r2SCAN with HSE06 band edges gives a Te antisite on the vanadium site (Te(V)) in V2Te2O9 (P21/c, #14) (site 4e at -0.0 0.25 0.04, in the growth that favours it most) a defect formation energy with E_F halfway between the VBM and CBM of 0.61 eV.
r2SCAN with HSE06 band edges gives a Ge-for-Sb substitution (Ge(Sb)) in CsSbF6 (R-3, #148) (in the growth that favours it most) (remark: further charges may be stable) a defect formation energy with E_F halfway between the VBM and CBM of 0.29 eV.
r2SCAN with HSE06 band edges predicts that a Nb-for-Ti substitution (Nb(Ti)) in Sr5Ti2N6 (C2/c, #15) (in the growth that favours it most) (remark: further charges may be stable) has a defect formation energy with E_F halfway between the VBM and CBM of 0.39 eV.
r2SCAN with HSE06 band edges gives interstitial Ge (Ge(i)) in TiGeO4 (Cmmm, #65) (in the growth that favours it most) (remark: further charges may be stable) a defect formation energy with E_F halfway between the VBM and CBM of -1.76 eV.
r2SCAN with HSE06 band edges gives S on N's site in Ca3BN3 (P4/mmm) (site 1c at 0.5 0.5 0, in the growth that favours it most) a defect formation energy with E_F halfway between the VBM and CBM of 0.56 eV.
r2SCAN with HSE06 band edges predicts that Ga on Nb's site in GaNbO4 (C2/m) (in the growth that favours it most) has a defect formation energy with E_F halfway between the VBM and CBM of 2.60 eV.
r2SCAN with HSE06 band edges predicts that a Sn-for-Zn substitution (Sn(Zn)) in ZnO (in the growth that favours it most) (remark: further charges may be stable) has a defect formation energy with E_F halfway between the VBM and CBM of -0.72 eV.
r2SCAN with HSE06 band edges gives a Pb antisite on the Zr site (Pb(Zr)) in PbZrO3 (Pbam, #55) (in the growth that favours it most) a defect formation energy with E_F halfway between the VBM and CBM of 0.65 eV.
r2SCAN with HSE06 band edges gives a vanadium-for-Mg substitution in MgCd7O8 (P3m1, #156) (in the growth that favours it most) (remark: further charges may be stable; Its formation energy is below zero at every Fermi level, so either the crystal takes up this defect in bulk, or a competing phase that would limit it isn't listed) a defect formation energy with E_F halfway between the VBM and CBM of -3.37 eV.
r2SCAN with HSE06 band edges gives a Fe-for-Ge substitution (Fe(Ge)) in BaGe4O9 (P321, #150) (site 1a at 0 0 0, in the growth that favours it most) (remark: further charges may be stable) a defect formation energy with E_F halfway between the VBM and CBM of 0.85 eV.
r2SCAN+rVV10 with HSE06 band edges gives a Pb-for-Bi substitution (Pb(Bi)) in BiCuO2 (P21/m, #11) (in the growth that favours it most) a defect formation energy with E_F halfway between the VBM and CBM of 0.33 eV.
r2SCAN with HSE06 band edges gives Be on B's site in Ba2(BO3)Br (P-3m1) (in the growth that favours it most) (remark: further charges may be stable) a defect formation energy with E_F halfway between the VBM and CBM of -0.12 eV.
r2SCAN with HSE06 band edges gives Cl on O's site in In2Ge2O7 (Fd-3m) (site 48f at 0.42 0.12 0.12, in the growth that favours it most) (remark: further charges may be stable) a defect formation energy with E_F halfway between the VBM and CBM of 1.47 eV.
r2SCAN with HSE06 band edges gives interstitial Ti in normal spinel Mg2TiO4 (Fd-3m) (in the growth that favours it most) a defect formation energy with E_F halfway between the VBM and CBM of 0.60 eV.
r2SCAN with HSE06 band edges predicts that interstitial Al in CuAu-ordered GaAlAs2 (P-4m2) (in the growth that favours it most) (remark: further charges may be stable) has a defect formation energy with E_F halfway between the VBM and CBM of 2.50 eV.
r2SCAN with HSE06 band edges predicts that a W-for-Ta substitution (W(Ta)) in Sr2RhTaO6 (I4/m, #87) (in the growth that favours it most) has a defect formation energy with E_F halfway between the VBM and CBM of 0.46 eV.
r2SCAN with HSE06 band edges gives an Al-for-Zn substitution (Al(Zn)) in BaZnO2 (P3121, #152) (in the growth that favours it most) (remark: further charges may be stable) a defect formation energy with E_F halfway between the VBM and CBM of -0.47 eV.
r2SCAN with HSE06 band edges gives an O vacancy (V(O)) in Li4TaNb3O12 (R3, #146) (site 9b at 0.01 0.38 0.47, in the growth that favours it most) (remark: further charges may be stable) a defect formation energy with E_F halfway between the VBM and CBM of -0.80 eV.
r2SCAN with HSE06 band edges predicts that a Zn antisite on the Mg site (Zn(Mg)) in Mg2ZnN2 (I4/mmm, #139) (in equilibrium with the phases into which the crystal would decompose) has a defect formation energy with E_F halfway between the VBM and CBM of 0.56 eV.
r2SCAN with HSE06 band edges predicts that interstitial H in Ag3HfF7 (Cm) (in the growth that favours it most) (remark: further charges may be stable) has a defect formation energy with E_F halfway between the VBM and CBM of 0.75 eV.
r2SCAN with HSE06 band edges predicts that a Si-for-vanadium substitution (Si(V)) in columbite-type MgV2O6 (in the growth that favours it most) (remark: further charges may be stable) has a defect formation energy with E_F halfway between the VBM and CBM of 2.25 eV.
r2SCAN with HSE06 band edges predicts that a Gd-for-Zn substitution (Gd(Zn)) in Zn4SeS3 (R3m, #160) (site 3a at 0 0 0.75, in the growth that favours it most) has a defect formation energy with E_F halfway between the VBM and CBM of 1.35 eV.
r2SCAN with HSE06 band edges gives a Cr-for-Zr substitution (Cr(Zr)) in Pb4ZrTi3O12 (I4mm, #107) (in the growth that favours it most) a defect formation energy with E_F halfway between the VBM and CBM of -0.08 eV.
r2SCAN with HSE06 band edges gives a vanadium-for-Pd substitution in Ca2PdO4 (Pbam, #55) (in equilibrium with the phases into which the crystal would decompose) (remark: further charges may be stable) a defect formation energy with E_F halfway between the VBM and CBM of 1.41 eV.